Calculated properties

We ran PBEsol on monoclinic ordered Cs0.25Rb0.25K0.5Cl [#10] and found that its volume is 34 Å^3/atom.
We ran r2SCAN on trigonal GeSi11 [#157] and found that its volume is 20 Å^3/atom.